First-principles data

rhombohedral Ga₇P₂Bi₃Sb₂ (#160); PET-MAD-S 1.6 (machine-learned potential); E_f: -0.14 eV per atom
monoclinic ZnV₂Te₄ (#12); MACE-MPA-0 (machine-learned potential); E_f: -0.30 eV per atom
tetragonal TiMoSi₄ (#123); GGA-PBEsol; E_f: -0.56 eV per atom
ScCl3 (R-3); r²SCAN (remark: doubtful: it includes the strain energy of another functional's geometry); E_f: -2.43 eV per atom [experiment: formation enthalpy -925.1 kJ/mol (298 K)]
monoclinic CaAl₃Ge (#8); vdW-DF-cx (remark: doubtful: it includes the strain energy of another functional's geometry); E_f: -0.27 eV per atom
trigonal Hf₂SnZrSe₈ (#156); vdW-DF-cx (remark: doubtful: it includes the strain energy of another functional's geometry); E_f: -1.09 eV per atom
tetragonal Fr₂CuF₅ (#123); r²SCAN; E_f: -2.37 eV per atom
tetragonal ScZr₃Al₂ (#115); vdW-DF-C09 (remark: doubtful: it includes the strain energy of another functional's geometry); E_f: -0.20 eV per atom
trigonal BaTa₂F₆ (#162); HSE06; E_f: -2.74 eV per atom
BaEu4Ca (P4/mmm); GGA-PBEsol; E_f: 0.02 eV per atom
rhombohedral B₅P₃AsSb (#160); GGA-PBEsol; E_f: -0.10 eV per atom
orthorhombic Y₂HfIn₂ (#71); HSE06 (remark: doubtful: it includes the strain energy of another functional's geometry); E_f: -0.32 eV per atom